Mg2SrBa2As4 (C2/m) by Hartree-Fock (remark: doubtful: it includes the strain energy of another functional's geometry) → energy of mixing from Ba3Mg2As4 and Sr3Mg2As4 in the C2/m structure -43.93 meV/atom